Calculated properties

Crystal & Symmetry & System & Method & Remark & Result & experiment \\
\hline
Pb2SnSTe2 & #156 & +1.6% biaxial strain in the (0001) plane, other dimensions held & r²SCAN & - & strain energy per atom 4.582 meV/atom; avg. in-plane stress (+ = tension) 1.408 GPa & - \\
chalcopyrite ZnGeAs2 & I-42d & -3% uniaxial strain along [100], other dimensions held & evGW0@r2SCAN & - & calculated energy band gap 1.32 eV & unstrained ZnGeAs2 (chalcopyrite, I-42d): band gap = 1.16 eV \\
MgCd3Sn2O8 & R-3m & - & r²SCAN & - & formation energy from the elements -1.66 eV atom⁻¹ & - \\
Al4Se3STe2 & #5 & - & HSE & - & calculated Eg (direct) 1.853 eV & - \\
SrEuCu2As2 & #164 & - & r²SCAN & - & transverse acoustic velocity vT in polycrystalline form 2.659 km s⁻¹; Debye temperature ΘD from the average sound velocity 313.9 K & - \\
Al2CS & I-42d & - & ωB97X & - & calculated energy band gap 7.31 eV & - \\
HfTaInAl & P4mm & - & GGA-PBEsol & without LO-TO splitting & top zone-centre optical mode 326 cm-1 & - \\
Ti2Ag3 & #12 & - & r²SCAN & - & volume per atom 17.2 A^3/atom & - \\
AuCuSb2Se4 & I-4 & - & HSE & - & calculated Eg (direct) 1.008 eV & - \\
AlB2-type VB2 & #191 & +1.5% uniaxial strain along [0001] & N12 & without LO-TO splitting & top zone-centre optical mode 934 cm-1 & - \\
Cu2InGaSe4 & I-42m & - & HSE & - & calculated Eg (direct) 0.848 eV & - \\
HfRuNiZn & #47 & - & optPBE-vdW & - & calculated energy band gap 0.00 eV & - \\
Mg2SeTe & #166 & -2.4% biaxial strain in the (0001) plane, other dimensions held & WC & - & strain energy per atom 11.41 meV/atom; avg. in-plane stress (+ = tension) -3.443 GPa & - \\
MgZnPb2Br8 & #12 & - & M06-2X & - & calculated energy band gap 5.88 eV & - \\
YGa4N5 & #87 & on the lattice of ScGa4N5 & r²SCAN & - & calculated Eg (direct) 1.810 eV & - \\
Ge2SnN4 & #160 & - & r²SCAN & without LO-TO splitting & top zone-centre optical mode 871 cm-1 & - \\
Hg5S4Se & #139 & - & r²SCAN & - & formation energy from the elements -0.05 eV atom⁻¹ & - \\
SrCaIr4Ge4 & #65 & - & BLYP & - & formation energy from the elements -0.63 eV atom⁻¹ & - \\
TaRh2Ru & #123 & on the lattice of TaRh2Ni & r²SCAN & - & nearest-neighbor distance averaged over all atoms 2.667 Å; average of the 12 shortest interatomic distances from the Ru site 2.686 Å & - \\
GaAl4PN4 & #1 & - & r²SCAN & - & electron effective mass m* 0.38 m_e & - \\
Ca4BiS2I & I4/mmm & - & GGA-PBEsol & - & K0 42 GPa & - \\
Be2CuInS4 & #121 & - & GGA-PBEsol & - & Debye temperature ΘD from the average sound velocity 415.7 K & - \\
Nb3Ta2Mo4 & #164 & - & MACE-MPA-0 (machine-learned potential) & - & formation energy from the elements -0.14 eV atom⁻¹ & - \\
Pb3P4 & #215 & - & PET-OMat-S (machine-learned potential) & - & formation energy from the elements 0.37 eV atom⁻¹ & - \\
CaLaCd2Si2 & #44 & - & r2SCAN+rVV10 & - & volume per atom 24.0 A^3/atom & - \\
AlGaSnI6 & #146 & - & rVV10 & - & volume per atom 40.5 A^3/atom & - \\
Ag2ZnCl4 & #82 & - & r2SCAN+D4 & - & formation energy from the elements -0.96 eV atom⁻¹ & - \\
MoAu2Cu & #123 & - & GGA-PBEsol & - & volume per atom 15.0 A^3/atom & - \\
TiV2SiC4 & #25 & - & r2SCAN+rVV10 & - & volume per atom 11.4 A^3/atom & - \\
WMoRu5Ag & #38 & - & r2SCAN+SOC & - & volume per atom 14.3 A^3/atom & - \\
Si4GeSn3 & #3 & -1.2% uniaxial strain along [001] & r²SCAN & - & strain energy per atom 0.951 meV/atom; σ_uniaxial (tensile > 0) -0.989 GPa & - \\
MgMoBr6 & #148 & - & r²SCAN & without LO-TO splitting & top zone-centre optical mode 236 cm-1 & - \\